Crystal & Space group & Case & Functional & Remark & Result & measured \\
\hline
Mn5FeNi4 & P4/m & neutral antisite Fe on the Mn sublattice (Fe_Mn) (8-fold site), 30-site supercell, all Δμ = 0 relative to the elemental phases & MACE-MPA-0 (machine-learned potential) & - & energy of formation 0.4 eV & - \\
cadmium sulphide & Cm & - & hybrid DFT (HSE06) & - & theoretical largest energy gap near the Fermi level 2.164 eV; theoretical E_LUMO − E_HOMO 2.164 eV & CdS (phase not stated): band gap = 2.4 eV (bulk crystal) \\
orthorhombic gersdorffite (nickel arsenic sulfide) & - & (010) face, 11.2-Å-thick slab & r²SCAN+rVV10 & - & E_vac − EF 5.0 eV & - \\
GaAl3P3As & Cm & neutral Cu interstitial (Cu_i), 32-site supercell, all Δμ = 0 relative to the elemental phases & DFT (r2SCAN) & - & energy of formation 2.2 eV & - \\
InMnI3 & C2/m & (001) surface, 10.6 Å film & DFT (r2SCAN) & not the ground state & magnetization M 1.0 μB/atom & - \\
MgCdGe2P4 & I-4 & substitutional Ag impurity at the Cd site (Ag_Cd), site fraction 1/5 & MACE-MPA-0 (machine-learned potential) & - & energy of substitution 0.4 eV & - \\
SrMgLaIn & F-43m & (110) face, 8.4-Å-thick slab & r²SCAN+rVV10 & - & E_vac − EF 3.4 eV & - \\
Ca2Rh3Pt & R-3m & substitutional Sr impurity at the Ca site (Sr_Ca), site fraction 1/8 & rev-vdW-DF2 & doubtful: it includes the strain energy of another functional's geometry & energy of substitution 0.5 eV & - \\
manganese tetraboride & Pnnm & (010) face, 8.0-Å-thick slab & hybrid DFT (HSE06) & doubtful & E_vac − EF 5.8 eV & - \\
TiTaSn & - & (001)-oriented slab, t ≈ 7 Å, outermost Sn atoms replaced with Pb & PBEsol+DMFT & - & max. long-lived d moment (PM state) 0.203 μB; largest instantaneous d-shell moment m_inst 1.651 μB; quasiparticle mass renormalisation 1.142 & - \\
Be4CoAl & F-43m & substitutional Ir impurity at the Co site (Ir_Co), site fraction 1/8 & hybrid DFT (HSE06) & - & theoretical largest energy gap near the Fermi level 0.747 eV; theoretical E_LUMO − E_HOMO 0.747 eV & - \\
SrZn2F6 & P-31m & - & DFT (PBEsol) & - & minimum optical phonon frequency ω_min at the Γ point (imaginary modes negative) 93.72 1/cm & - \\
NaZnSO4F & C2/c & substitutional P impurity at the O site (P_O) (site 2 of 2), site fraction 1/16 & r²SCAN0 & - & theoretical largest energy gap near the Fermi level 3.572 eV; theoretical E_LUMO − E_HOMO 3.572 eV; net magnetic moment of the simulation cell (spin only) 1 μB; largest local magnetic moment (spin contribution) 0.408 μB & - \\
SrMgZn & P-6m2 & (11-20) face, 4.8-Å-thick slab & r²SCAN-L & - & E_vac − EF 3.0 eV & - \\
BaZrP2 & C2/m & - & hybrid DFT (HSE06) & - & density of states within about 0.4 eV of the Fermi energy 0.107 states/eV per atom & - \\
NbPd & P4/mmm & (110) surface, 11.8 Å film & DFT (LDA) & doubtful: it includes the strain energy of another functional's geometry & E_surf 2.8 J m-2 & - \\
Sr4NiPd3Se8 & C2/m & - & DFT (r2SCAN) & - & heat of formation -1.3 eV atom⁻¹ & - \\
Ba2SrHf2O7 & I4/mmm & neutral vacant Hf site (Vac_Hf), 24-atom host supercell & hybrid DFT (HSE06) & - & theoretical largest energy gap near the Fermi level 3.002 eV; theoretical E_LUMO − E_HOMO 0.000 eV; net magnetic moment of the simulation cell (spin only) 4 μB; largest local magnetic moment (spin contribution) 0.907 μB & - \\
In2Ga3P5 & C2 & - & PBEsol+D3(BJ) & - & theoretical largest energy gap near the Fermi level 1.198 eV; theoretical E_LUMO − E_HOMO 1.198 eV & Ga0.6In0.4P (alloy, F-43m): optical gap = 1.85 eV (continuous film 3-3.5 nm thick on GaP(111), made by In ion implantation and annealing, optical absorption edge extrapolation) \\
SrFe2P4 & I4/mmm & - & hybrid DFT (HSE06) & - & density of states within about 0.4 eV of the Fermi energy 0.390 states/eV per atom & - \\
Nb2W2Mo3 & C2/m & (100) face, 5.0-Å-thick slab & r²SCAN+SOC & - & E_vac − EF 4.0 eV & - \\
CoSiGe & F-43m & - & DFT (r2SCAN) & - & density of states within about 0.4 eV of the Fermi energy 0.363 states/eV per atom; energy relative to the composition-weighted average of CoSi2 and CoGe2 in their Fm-3m forms 48.22 meV per atom & - \\
Ti5Nb & Amm2 & (110) surface, 7.8 Å film & MS0 & - & E_vac − EF 3.6 eV & - \\
Sr4SiGeO8 & Pc & - & hybrid DFT (HSE06) & - & density 4.716 g/cm3; mean NN distance 1.911 angstrom; lattice parameter a 5.788 angstrom; length of lattice vector b 7.169 angstrom; c lattice constant 11.06 angstrom; conventional-cell β 117.3 degrees & - \\